DFT results

When the reaction HfI4 → HfI3* + I* on bare Ru(0001) slab (slab cell with a surface area of 1.01 nm²) is calculated with r²SCAN+rVV10 (remark: other bonds change too), the Bader charge on the reacting Ru atom in the transition state is 0.01 e, the Bader charge on the reacting Hf atom in the transition state is 1.55 e and the Bader charge on the reacting I atom in the transition state is -0.34 e.